DFT results

L21 CuNi2Sb by r2SCAN → mean density of states in a window of roughly ±0.2 eV centred on EF 0.496 states/eV per atom, average Fermi velocity 6.416 10⁵ m/s
C2N2SrTe2 (#15) by PBEsol → theoretical smallest direct gap 2.238 eV